First-principles data

With HSEsol, we obtain for a sheet of HfZrSn4S12 (remark: doubtful: it includes the strain energy of another functional's geometry) a ΔE_mix vs. isostructural 2D HfSn₂S₆ and 2D ZrSn₂S₆ of 0.035 meV atom⁻¹.